SrPbTi2O6 (P-1, No. 2), neutral Ti vacancy (site 1 of 2), 40-atom host supercell; N12 (remark: doubtful: the moment doesn't fit the electron count, so bands are partly filled on this k-mesh); net spin moment of the cell 1.003 μB; largest spin moment on one atom 0.741 μB
CdZnSiO4 (Cm), neutral Cd vacancy (6-fold site), 28-atom cell; HSE (remark: doubtful); net spin moment of the cell 2 μB
Cs3MnCl5 (I4/mcm, No. 140), neutral Cl self-interstitial, 36-atom host supercell; DFT-LDA; net spin moment of the cell 19 μB; largest spin moment on one atom 4.684 μB
SeO2 (selenious anhydride) (Pmc21, No. 26), Au atom occupying a Se lattice site (site 2 of 2), 1 out of 8; r2SCAN+D3(BJ); net spin moment of the cell 1 μB; largest spin moment on one atom 0.355 μB